Q: What does r²SCAN give for neutral Va_N in Sr6GeAsN2 in Pmn21?
A: The vacancy-induced Δμ_tot is -1.27 Bohr magnetons.

Task: estimate the r2SCAN+rVV10 result for a neutral Mo vacancy in 2H-MoTe2 in P63/mmc.
Answer: vacancy-induced Δμ_tot 4 Bohr magnetons

Task: estimate the r²SCAN result for neutral Va_Cu in Al4Cu5Ni in R-3m.
Answer: vacancy-induced Δμ_tot 0.00 Bohr magnetons

Task: estimate the r²SCAN result for neutral Va_Si in 4H-SiC in P63mc.
Answer: vacancy-induced Δμ_tot 0.00 Bohr magnetons

Task: estimate the r²SCAN result for neutral Va_O in ZnGeO3 in C2/c.
Answer: vacancy-induced Δμ_tot 0.00 Bohr magnetons

Task: estimate the r2SCAN+rVV10 result for a neutral Te vacancy in La5Ge2Te2 in Cmce.
Answer: vacancy-induced Δμ_tot 0.00 Bohr magnetons

Task: estimate the r²SCAN result for neutral Va_Se in SnSr4NaSe4 in I-4.
Answer: vacancy-induced Δμ_tot 0.00 Bohr magnetons

Task: estimate the r²SCAN result for a neutral S vacancy in sulvanite Cu3VS4 in P-43m.
Answer: vacancy-induced Δμ_tot 0.00 Bohr magnetons

Task: estimate the r²SCAN result for neutral Va_S in Zr4HfSc7Ca4AsS23 in P1.
Answer: vacancy-induced Δμ_tot 0.00 Bohr magnetons

Task: estimate the r²SCAN result for neutral Va_Pb in BiPb2KSe2S2 in R-3m.
Answer: vacancy-induced Δμ_tot 0.00 Bohr magnetons

Q: What does r²SCAN give for neutral Va_Ni in Pd3NiSi4 in Pmc21?
A: The vacancy-induced Δμ_tot is 0.00 Bohr magnetons.

Task: estimate the r²SCAN result for neutral Va_O in LaIn5B6O18 in P-3.
Answer: vacancy-induced Δμ_tot 0.00 Bohr magnetons

Task: estimate the r²SCAN result for neutral Va_Co in Ir2CoTc5 in Amm2.
Answer: vacancy-induced Δμ_tot 0.70 Bohr magnetons

Task: estimate the r2SCAN+rVV10 result for a neutral In vacancy in AgIn2AlSb2Te2 in P-4m2.
Answer: vacancy-induced Δμ_tot 0.00 Bohr magnetons

Task: estimate the r²SCAN result for neutral Va_Ga in Ir3Ga2Se4 in P21/c.
Answer: vacancy-induced Δμ_tot 0.00 Bohr magnetons

Q: What does r2SCAN+rVV10 give for a neutral S vacancy in CaZrS3 in R-3?
A: The vacancy-induced Δμ_tot is 0.00 Bohr magnetons.

Task: estimate the r2SCAN+rVV10 result for a neutral In vacancy in In3Te2Se in I4/mmm.
Answer: vacancy-induced Δμ_tot 0.00 Bohr magnetons

Task: estimate the r²SCAN result for a neutral O vacancy in Li2MgO2 in P-3m1.
Answer: vacancy-induced Δμ_tot 0.00 Bohr magnetons

Task: estimate the r²SCAN result for a neutral B vacancy in Mg3BN3 in P63/mmc.
Answer: vacancy-induced Δμ_tot 1 Bohr magnetons

Task: estimate the r²SCAN result for neutral Va_Y in OsYB2 in Pnma.
Answer: vacancy-induced Δμ_tot 0.00 Bohr magnetons

Task: estimate the r²SCAN result for neutral Va_Pt in Ga3Pt5 in Pbam.
Answer: vacancy-induced Δμ_tot 0.00 Bohr magnetons

Q: What does r²SCAN give for neutral Va_Fe in Pt2FeLi in P4/mmm?
A: The vacancy-induced Δμ_tot is -3.35 Bohr magnetons.

Task: estimate the r²SCAN result for neutral Va_Fe in Al2NiFe in Fm-3m.
Answer: vacancy-induced Δμ_tot 1.47 Bohr magnetons

Q: What does r2SCANh give for neutral Va_O in Nb3BiAgNa11O16 in Cm?
A: The vacancy-induced Δμ_tot is 0.00 Bohr magnetons.

Q: What does r²SCAN give for neutral Va_Al in V2Al3Sm3O12 in Ia-3d (remark: 4f moments left out)?
A: The vacancy-induced Δμ_tot is -3 Bohr magnetons.

Q: What does HSE06 give for neutral Va_O in ZrHfLi4O6 in C2?
A: The vacancy-induced Δμ_tot is 0.00 Bohr magnetons.

Task: estimate the r²SCAN result for neutral Va_O in Al9O16As in P21.
Answer: vacancy-induced Δμ_tot 0.00 Bohr magnetons

Q: What does r2SCANh give for neutral Va_Cd in Zn2Cd2PS2Br in P2221?
A: The vacancy-induced Δμ_tot is 0.00 Bohr magnetons.

Q: What does r²SCAN give for neutral Va_Zn in Zn2Pd6B in Fm-3m?
A: The vacancy-induced Δμ_tot is 0.00 Bohr magnetons.

Task: estimate the r²SCAN result for neutral Va_O in Ir3PtPb4O14 in Pmna.
Answer: vacancy-induced Δμ_tot 0.00 Bohr magnetons

Q: What does r2SCANh give for neutral Va_Te in Sr5Ge2Te2 in Cmce?
A: The vacancy-induced Δμ_tot is 0.00 Bohr magnetons.

Task: estimate the r²SCAN result for neutral Va_In in InAg2Th in Fm-3m.
Answer: vacancy-induced Δμ_tot 0.00 Bohr magnetons